O at the Σ5 symmetric tilt GB in bcc Mo with boundary plane (310) and tilt axis [001] (1.27 solute atoms per nm²) was studied in PBEsol (remark: the same calculation in r2SCAN missed its lab check), where its strongest-binding-site segregation energy, relative to the most stable site in bulk Mo (negative if bound) equals -2.15 eV.
Within ωB97M-V/SMD//B3LYP-D4 with 12 explicit outer waters, the aqueous-phase ligand exchange [Ru(H₂O)₆]²⁺ + C₆H₄N₃⁻ → [Ru(C₆H₄N₃)(H₂O)₅]⁺ + H₂O (ligand, in any protonation state: benzotriazole) (remark: this method missed its lab check; the method's mean absolute error on like measurements is 1.8 log units; a structure keeps a stray imaginary mode) is found to have a decadic logarithm of the complexation constant at 25 °C of 11.6 and a standard Gibbs free energy change for the reaction at 25 °C of -66.1 kJ mol⁻¹.
The point defect N_O in quartz (silica) (P3₂21) (charge 0, spin 1/2, about C1 symmetry, nucleus: O with 2 Si at 1.61 Å, 2.79 Å from the atom with the most spin) was studied in DD-PBE0 on HSE06 geometries, where its ¹⁷O A_iso equals 1.11 MHz, its anisotropic ¹⁷O hyperfine coupling constant b (A∥ = a + 2b) equals -0.53 MHz, its nuclear quadrupole coupling constant of ¹⁷O equals -5.44 MHz and its local spin population from Voronoi analysis equals 0.001 electrons.
Within ωB97M-V//ωB97X-D3(BJ), the gas-phase dissociative ionization e⁻ + Ga(SiMe3)Cl2 → Ga(SiMe3)Cl⁺ (rearranged) + Cl + 2 e⁻ (remark: not checked against measurements) is found to have a 0 K thermochemical limit for the reaction of 9.59 eV.
Within r²SCAN+rVV10//rev-vdW-DF2, the dissociation of adsorbed CH₃CHCHC into adsorbed CH₃CCHC and H on Ru(101̄5) (remark: the same calculation in rev-vdW-DF2 missed its lab check) is found to have an activation energy (E_a) relative to the adsorbed reactant state of 0.22 eV.
Within RPBE on r²SCAN+rVV10 geometries, a single Li atom on unsupported pristine single-layer graphene at 6% equibiaxial tensile strain (remark: not checked against measurements) is found to have a through-sheet diffusion barrier from where the atom lands of 5.16 eV.
the gas-phase reaction GeH3(OH) → GeH3 + OH was studied in a collision-limit estimate on r²SCAN-D4//PBE0-D3(BJ) (remark: not checked against measurements), where its upper-bound log10 k(p→∞) at 200 °C, with k in s⁻¹ equals -26.6, its upper-bound log10 k(p→∞) at 300 °C, with k in s⁻¹ equals -19.0 and its upper-bound log10 k(p→∞) at 400 °C, with k in s⁻¹ equals -13.6.
Within HSE06, the point defect Ga_Al in alpha-aluminum oxide (R3̄c) (charge -1, spin 1/2, about C3 symmetry, nucleus: O with 3 Al at 1.80 to 1.91 Å and 1 Ga at 2.00 Å, 2.0 Å from the atom with the most spin, mean of 3 alike) (remark: this charge is never the stable one) is found to have a ¹⁷O A_iso of -167 MHz, an anisotropic ¹⁷O hyperfine coupling constant b (A∥ = a + 2b) of -16.2 MHz, a nuclear quadrupole coupling constant of ¹⁷O of 1.96 MHz, an asymmetry parameter of the electric-field-gradient (EFG) tensor of 0.74, a local spin population from Voronoi analysis of 0.108 electrons and a s-projected spin magnetization within the atom's PAW sphere of 0.018 electrons.